Computed values

When BiSb3Te6 (space group Pm) is calculated with LDA, the enthalpy of mixing ΔH$_{mix}$ from the R$\bar{3}$m end members Sb$_{2}$Te$_{3}$ and Bi$_{2}$Te$_{3}$ is 1.665 meV/atom.